Computed values

Crystal; Space group; System; Theory; Remark; Result
WMo; Fd-3m; (111) surface, 3.6 Å film; DFT-PBEsol; -; work function φ 4.3 eV
MgCu2Zn10; #2; neutral antisite Mg on the Cu sublattice, 26-atom cell, from the pure elements; DFT (LDA); doubtful: it includes the strain energy of another functional's geometry; formation energy 0.6 eV
TiTaIr2; #123; Ta-site Mo, 1 in 8; DFT-r2SCAN; -; "a 2.903 Å; length of lattice vector c 7.245 Å; average distance from the impurity site to the 12 nearest atoms 2.828 Å; change in average atomic volume -0.391 %"
Mg2Cd3Zn3O8; #6; neutral antisite Zn on the Mg sublattice (site 1 of 2), 32-atom cell, from the pure elements; DFT-r2SCAN; -; formation energy 2.5 eV
Pd7InBi2Te2; #139; neutral antisite In on the Te sublattice, 24-atom cell, from the pure elements; DFT-r2SCAN; -; formation energy -0.1 eV
Mg4Pt2GaSi; #187; -; DFT-r2SCAN; -; "a 4.313 Å; length of lattice vector c 8.575 Å"
Hf3Zr3NiSb2; P31m; neutral Zr vacancy, 27-atom cell, from the pure elements; DFT-PBEsol; -; formation energy 3.1 eV
Sc2Zr2Ag; #139; -; DFT-r2SCAN; -; E_form -0.1 eV/atom
K2NaI3; Immm; -; DFT-PBEsol; -; incompressibility 14 GPa
Mn2IrCo2NiGa2; P-4m2; Fe substituting for Co (site 1 of 2), 1 in 8; DFT-PBEsol; -; "electronic DOS in a window of about ±0.4 eV centered on the Fermi energy 0.570 states/eV per atom; spin polarization near the Fermi level 36.68 %; net spin magnetisation per cell 34.79 μB; largest on-site spin moment 3.055 μB"
rhombohedral graphite (carbon); -; substitutional Ge, 1 in 50; PET-OMat-S (machine-learned potential); doubtful: it includes the strain energy of another functional's geometry; ΔE_sub 5.7 eV
CuNbO3(010); #2; 4.5 Å film; DFT-PBEsol; -; E_surf 0.6 J/m^2
Cm3CdO4; #221; -; WC; "not the ground state; doubtful: it includes the strain energy of another functional's geometry"; mixing energy relative to CmO and CdO in the Fm-3m structure 34.52 meV/atom
gamma-nickel orthosilicate; -; Si-site Ag, 1 in 4; DFT-HSE06; -; "calculated largest energy gap near the Fermi level 1.773 eV; calculated HOMO-LUMO gap 0.000 eV; net spin magnetisation per cell 13 μB; largest on-site spin moment 1.691 μB"
Ti3VPd8; #12; -; DFT-PBEsol; doubtful: it relaxed to a cell whose proportions differ from the given one's by over 8%; mean atomic volume 15 Å³/atom
LaNb2O6(010); #12; 8.1 Å film; DFT-HSE06; -; electron affinity χ 2.7 eV